## TaCl5 adsorbed on 4H-SiC(0001), with one H on each top Si atom, coverage 1.02 per nm², intact
r2SCAN+rVV10 results
nearest nonbonded approach of adsorbate Cl to surface H: 2.98 Å
largest Δd(Ta-Cl) on adsorption: 0.002 Å